DFT results

| compound | symmetry | system | method | remark | result |
|---|---|---|---|---|---|
| PbSn intermetallic | R-3m | -3% uniaxial strain along [1-100] | PBEsol | - | DOS near EF (about ±0.2 eV) 0.188 states/eV per atom; E(ε) − E(0) 4.001 meV per atom; uniaxial stress (+ tensile, − compressive) -1.130 GPa |
| vanadium arsenide (V3As) | Pm-3n | on the lattice of V3P | MS1 | doubtful: the average over energy may be far from the value at the Fermi level itself, and can even change the other way | DOS near EF (about ±0.2 eV) 0.462 states/eV per atom |
| Zr2CoNi intermetallic | P21/m | - | LDA | - | DOS near EF (about ±0.2 eV) 0.789 states/eV per atom |
| Rh3Ga2Al intermetallic | P4/mmm | - | HSE06 | - | DOS near EF (about ±0.2 eV) 0.221 states/eV per atom; G_Hill 91.93 GPa; Hill Young's modulus EH 241.4 GPa; elastic stiffness c11 335.0 GPa; elastic stiffness c12 155.4 GPa; elastic stiffness c13 156.8 GPa |
| Ti3C2N | P-3m1 | - | LDA | - | DOS near EF (about ±0.2 eV) 0.237 states/eV per atom |
| RhPd5 | P4/mmm | -1% biaxial strain in the (100) plane | HSE06 | - | DOS near EF (about ±0.2 eV) 1.034 states/eV per atom; E(ε) − E(0) 2.634 meV per atom; ⟨σ∥⟩ (tension positive) -2.608 GPa |
| PtAlO2 | R-3m | - | HSE06 | - | DOS near EF (about ±0.2 eV) 0.062 states/eV per atom; G_Hill 127.9 GPa; Hill Young's modulus EH 326.3 GPa; elastic stiffness c11 405.7 GPa; elastic stiffness c12 138.3 GPa; elastic stiffness c13 94.70 GPa |
| Cu3In intermetallic | P63/mmc | - | r2SCAN | - | DOS near EF (about ±0.2 eV) 0.296 states/eV per atom |
| YCuZnAl | R3m | - | PBEsol | - | DOS near EF (about ±0.2 eV) 0.559 states/eV per atom; average Fermi velocity 4.884 10⁵ m/s; G_Hill 36.63 GPa; Hill Young's modulus EH 95.17 GPa; elastic stiffness c11 172.2 GPa; elastic stiffness c12 57.86 GPa |
| Fe2Ni2Ga intermetallic | R-3m | - | HSE12s | - | DOS near EF (about ±0.2 eV) 0.381 states/eV per atom; spin polarization around the Fermi energy -50.12 %; maximum local spin moment 3.396 μ_B |
| Al5P2As2Bi | R3m | -0.5% biaxial strain in the (0001) plane | r2SCAN | - | DOS near EF (about ±0.2 eV) 0.054 states/eV per atom; E(ε) − E(0) 0.581 meV per atom; ⟨σ∥⟩ (tension positive) -0.771 GPa |
| BaSrZnGe | R3m | - | PBEsol+SOC | - | DOS near EF (about ±0.2 eV) 0.508 states/eV per atom; average Fermi velocity 2.604 10⁵ m/s |
| indium gold antimonide (InAu2Sb) | Pm | +1.5% uniaxial strain along [010] | vdW-DF3-opt1 | - | DOS near EF (about ±0.2 eV) 0.403 states/eV per atom; average Fermi velocity 8.997 10⁵ m/s |
| calcium aluminum germanide (CaAl3Ge) | Cm | - | vdW-DF-cx | - | DOS near EF (about ±0.2 eV) 0.474 states/eV per atom |
| hafnium titanium aluminum carbide (HfTi2AlC4) | Pmmm | on the lattice of HfZr2AlC4 | LDA | - | DOS near EF (about ±0.2 eV) 0.396 states/eV per atom |
| Ti2Co | I4/mmm | at 2 GPa | PBEsol | - | DOS near EF (about ±0.2 eV) 0.871 states/eV per atom; average Fermi velocity 2.756 10⁵ m/s; spin polarization around the Fermi energy 5.31 %; maximum local spin moment 0.254 μ_B |
| magnesium zirconium nitride (MgZr3N) | Pm-3m | - | r2SCAN | - | DOS near EF (about ±0.2 eV) 0.448 states/eV per atom; directionally averaged bare plasma frequency 3.725 eV; mean ρ0 × λ over crystal directions 16.57 10⁻¹⁶ Ω m² |
| Ta2Ti2CN | P-3m1 | - | PBEsol | - | DOS near EF (about ±0.2 eV) 0.709 states/eV per atom; directionally averaged bare plasma frequency 3.361 eV; ωp (basal plane) 3.425 eV; intraband plasma frequency ωp (E ∥ c) 3.229 eV; mean ρ0 × λ over crystal directions 12.72 10⁻¹⁶ Ω m²; resistivity–mean free path product in the basal plane 12.41 10⁻¹⁶ Ω m² |
| Zr4CN3 | R-3m | +3% shear strain between [0001] and [1-100] | LDA | - | DOS near EF (about ±0.2 eV) 0.300 states/eV per atom |
| ordered Ge0.5SiSn0.5C | P3m1 | - | HSE12s | - | DOS near EF (about ±0.2 eV) 0.097 states/eV per atom |
| platinum germanide (Pt5Ge) | C2/m | - | AM05 | - | DOS near EF (about ±0.2 eV) 0.881 states/eV per atom |
| ordered LiSn0.5Ge0.5As | P1 | - | WC | - | DOS near EF (about ±0.2 eV) 0.279 states/eV per atom |
| niobium zirconium tantalum nitride (NbZrTa2N4) | Pmm2 | - | r2SCAN | - | DOS near EF (about ±0.2 eV) 0.332 states/eV per atom |
| hafnium tantalum tungsten silicide (HfTaW2Si2) | Fmm2 | - | revTPSS | - | DOS near EF (about ±0.2 eV) 0.723 states/eV per atom |
| delta-AuSn | P63/mmc | -1% uniaxial strain along [0001] | HSE12 | - | DOS near EF (about ±0.2 eV) 0.295 states/eV per atom; average Fermi velocity 12.15 10⁵ m/s; E(ε) − E(0) 0.966 meV per atom; uniaxial stress (+ tensile, − compressive) -1.381 GPa |
| chromium tin sulfide (CrSnS2) | R-3m | - | MVS | not the ground state | DOS near EF (about ±0.2 eV) 0.199 states/eV per atom; average Fermi velocity 8.096 10⁵ m/s; spin polarization around the Fermi energy 40.52 %; maximum local spin moment 3.035 μ_B |
| NbRu3Al2 intermetallic | Cmmm | - | r2SCAN+SOC | - | DOS near EF (about ±0.2 eV) 0.316 states/eV per atom |
| ScTa5 intermetallic | Cmmm | - | OFR2 | - | DOS near EF (about ±0.2 eV) 1.458 states/eV per atom |
| SrHf2Pt2 intermetallic | I4/mmm | - | HSE06 | - | DOS near EF (about ±0.2 eV) 0.475 states/eV per atom |
| V3Al | Pm-3n | +1.5% uniaxial strain along [110] | mBEEF | doubtful: the cell isn't fully relaxed | DOS near EF (about ±0.2 eV) 1.204 states/eV per atom; spin polarization around the Fermi energy -20.89 %; maximum local spin moment 0.482 μ_B; E(ε) − E(0) 2.224 meV per atom; uniaxial stress (+ tensile, − compressive) -0.635 GPa |
| CaAg2In | Fm-3m | at 4.5 GPa | HSE06 | - | DOS near EF (about ±0.2 eV) 0.360 states/eV per atom; average Fermi velocity 9.287 10⁵ m/s |
| Cs2HgBr | Cmcm | - | HSE06 | doubtful | DOS near EF (about ±0.2 eV) 0.438 states/eV per atom |